Computed values

| compound | case | functional | remark | estimated outward kinetic energy of the ejected Br atom after a recoil of 6.992 eV [eV] |
|---|---|---|---|---|
| OH-terminated a-Al2O3, reconstructed, with 0.9 Br/nm² substituted for OH | recoil ejection of Br from the surface, T = 0 K, cell area A = 1.11 nm², outward recoil ⊥ surface, Br bound to 1 surface Al, height −0.55 Å relative to the topmost atom | r2SCAN molecular dynamics | not checked against measurements; the fragment may still share charge with the slab where its flight was stopped; a learned potential made the glass | 0.04 |